- OH-terminated m-HfO2(-111) (terminal OH: 2.3 nm⁻², bridging OH: 2.3 nm⁻²), C atom (bonded to 2 O, and to O and Hf of the surface) of intact adsorbed CO2, 0.76 nm⁻² coverage: HSE06 ΔSCF on r2SCAN+rVV10 geometries (remark: its lab check passed, but had no case like this; at best metastable, as a reacted form is lower; less sure, as electrons probably drifted into a level that the hole pulls down) binding energy Eb of the carbon 1s level with respect to the vacuum level of the surface without adsorbates (calibrated to one measured line) 295.11 eV
- amorphous InGaZnO4 (cooled at 270 K/ps), Zn atom (neighbours O at 1.97, 2.01 and 2.01 Å; H at 1.80 Å; nearest metal Ga at 2.78 Å; 1.8 Å from the defect) at an O vacancy holding one H (charge +1; as H on metal; the missing O was bonded to 1 In, 1 Ga and 1 Zn; nearest metals Ga at 1.8 Å, Zn at 1.9 Å, In at 2.2 Å, Zn at 3.2 Å and Ga at 3.2 Å): r²SCAN (remark: not checked against measurements; a learned potential made the glass; without the cell's charged background, about 0.2 eV higher per unit of positive charge; with the core hole its sign may differ) initial-state Zn 1s core-level binding energy shift relative to the Zn average in the defect-free film 0.68 eV, Zn 1s binding energy shift in the initial-state approximation, relative to the same atom without the defect 0.92 eV
- SiO2(101) surface (α-cristobalite) bearing 4.9 OH/nm² as single silanols, reaction O-SiH2(NEt2)* + NH3 → O-SiH2(NH2)* + HNEt2 (co-reactant's ligand exchange; following O-H* + SiH2(NEt2)2 → O-SiH2(NEt2)* + HNEt2; the grafted Si is bonded to one O of the surface), cell cross-section 1.63 nm² parallel to the surface: RPBE//r2SCAN+rVV10 (remark: r2SCAN+rVV10 missed its lab check on barriers; a higher saddle may lie on the way; the saddle covers only part of the step) Ea from the adsorbed state 0.75 eV, ETS − E(separated reactants) 0.63 eV, reverse activation energy from the adsorbed products 0.89 eV, ΔE‡_overall, largest rise from any state to a subsequent one, desorption step included 0.75 eV
- GeO2 with an amorphous structure, reaction Ge-O + H2O → Ge-OH + H-O of one molecule with one Ge-O bond, for one representative 1.75 Å Ge–O bond, attacked Ge coordinated by 4 O, leaving O by 2 Ge, Ge–O–Ge angle 122°: PBE0-D3(BJ) on r2SCAN+rVV10 geometries (remark: barely checked against measurements; a learned potential made the glass; other bonds change too; probably about 0.2 eV too low, to judge by coupled cluster on molecules; includes the molecule's move from another atom, where it may react more easily; the attacked bond doesn't fully break) activation energy relative to the molecule's lowest-energy state next to the bond 1.40 eV
- thermal ALD of NiSi on Ni/Si-terminated NiSi(111) using NiCl2(tmeda) followed by SiH4, doses: 10 Pa for 2 s then 100 Pa for 10 s, with 5 s purges, tmeda: tetramethylethylenediamine: a mean-field microkinetic model on rev-vdW-DF2 (worse than guessing on published processes) (remark: this model missed its lab check; growth from the precursor alone may be false; the model has no sink for the precursor's carbon, so any that stays limits growth; no sign that the precursor is stable; some by-products' volatility is assumed; rests on which adsorbates are assumed to crowd each other; a dose's limit may be the assumed depth at some temperatures) maximum deposition temperature within the ALD window, scanned from 50 to 400 °C 225 °C
- an N dangling bond (backed by three Ga) near the interface of Si3N4 on the polar faces of GaN, 0.8 Å into the GaN from interface 2, the N face, (000-1), of GaN against Si3N4, total charge 0, reaction: N• + H2 → N-H + H: r²SCAN (remark: one path at one site in one model; the released atom ends up bonded, not free; the start is hardly a minimum; the reactants have a lower arrangement; not checked against measurements) relative energy of the initial state (zero: separated neutral dangling bond and H2 gas molecule) 0.36 eV
- adsorbed CHCHCHC on Ru(0001): rev-vdW-DF2 minimum bond length from adsorbed-species carbon to surface ruthenium 1.99 Å, d_max(C-C) within the adsorbate 1.46 Å, longest C-H bond length in the adsorbate 1.14 Å
- alpha-Al2O3 (R-3c, #167), magnesium–vacancy complex (Mg_Al–v_O), charge +1, atom: O with 3 Al at 1.80 to 1.95 Å and 1 Mg at 1.91 Å, 1.9 Å from the defect: HSE06 ΔSCF on r2SCAN geometries (remark: such values missed their lab check) O 1s core-level binding energy shift from the defect-free crystal -0.16 eV
- Si(100)-(2×1):H with one H per dimer atom, tetrakis(ethylmethylamido)hafnium adsorbed, 1.18 nm² periodic slab, gas held at 10 Pa: transition-state theory on optB88-vdW//r2SCAN+rVV10 (remark: not checked against measurements) log10 of the fractional coverage of physisorbed or chemisorbed intact molecules in equilibrium with the gas at 250 °C, not counting reactions -6.2
- TiI4/β-Si3N4(0001) adsorption system with site densities of 6.0 per nm² for NH2 and 6.0 per nm² for NH, non-dissociative adsorption, θ = 0.67 nm⁻²: ωB97M-V//r2SCAN+rVV10 (remark: not checked against measurements; a bond of the surface opens) ΔE_ads (negative means binding) -1.11 eV
- pristine C54-TiSi2(001), reaction MoCl5 → MoCl4* + Cl* at a full inhibitor layer of acetylacetone (enol) (bound by Hacac → C5H7O2* + H*; 2.6 per nm²), cell footprint 1.57 nm²: r2SCAN+rVV10 (remark: not checked against measurements; an unconfirmed saddle; the inhibitors move aside, over an unknown barrier; the slab has a lower form) energy of the transition state with respect to the separated reactants -2.20 eV, ETS(inhibited) − ETS(uninhibited), each at its best site 5.05 eV
- gas-phase reaction Si(OCH3)3(CH2CH2CH3) + SiF(OH)(OSiH3)2 → Si(OCH3)2(CH2CH2CH3)(OSiF(OSiH3)2) + CH3OH, second reactant: a molecular model of a silanol beside a fluoride; surface modeled: silica: r2SCAN-D4//ωB97X-D3(BJ) (remark: not checked against measurements) enthalpy change of the reaction at 298 K -35.4 kJ mol⁻¹
- a-InGaO (In:Ga = 3:1), In atom (bonded to 6 O at 2.07 to 2.38 Å), defect-free quenched configuration #2: HSE06 on r2SCAN geometries (remark: such values missed their lab check, which had only other elements; a learned potential made the glass) ¹¹⁵In NQCC (C_Q) 120 MHz
- a shorted capacitor of polar (Pca21) Hf0.5Zr0.5O2 (001) between CoAl(110) electrodes, 8 cation planes thick, ordered alloy, CsCl-type CoAl strained to fit the film, abrupt single-domain model, polarization counted from cubic fluorite, polarized from bottom to top, with one O moved from the film's outermost layer into the electrode at the top interface, one per 79 Å², neutral cell: r2SCAN+rVV10 (remark: not checked against measurements; the electrode is strained by up to 6.9%; an unfinished lab check has two electrodes in the wrong order) energy to remove that O from the film and insert it into the electrode 2.93 eV
- gaseous SiMe2(OSiMe3), name: dimethyl(trimethylsiloxo)silicon: ωB97M-V//ωB97X-D3(BJ) Si 3p component of the MO hosting the attached electron after geometry relaxation of the anion 52 %, Si 3s component of the MO hosting the attached electron after geometry relaxation of the anion 20 %, H 1s component of the MO hosting the attached electron after geometry relaxation of the anion 7 %, O 2p component of the MO hosting the attached electron after geometry relaxation of the anion 7 %, C 2p component of the MO hosting the attached electron after geometry relaxation of the anion 7 %, contribution from outside the free atoms' occupied shells to the extra electron's orbital in the optimised anion 5 %
- (103)-oriented Pt2 Si1 surface (I4/mmm, #139), outer planes as cut: Si/Pt/Pt/Si at depths of 0.0/0.4/1.3/1.8 Å, axes: 4.0 × 4.0 × 6.0 Å: optB88-vdW//rev-vdW-DF2 (remark: not checked against measurements) surface energy σ (at mid-range chemical potentials) 1.72 J m-2